Simulation summary

At the r2SCAN+SOC level, Rb2MoO2S2 (C2/c) shows an atomic volume of 25.8 Å³ per atom.
According to r²SCAN, AlInSb2 (R3m, no. 160) has an atomic volume of 32.3 Å³ per atom.